Calculated properties

According to optB88-vdW on rev-vdW-DF2 geometries, an ordered monolayer of the alcohol C12H26O (R-OH → RO* + ½ H2, R = dodecyl) on bare Ag(111) surface (1-molecule cell, 4.63 molecules/nm²) (remark: not checked against measurements) has an energy of reaction per attached molecule starting from the unfunctionalised substrate and the gas (negative if downhill) of -1.19 eV.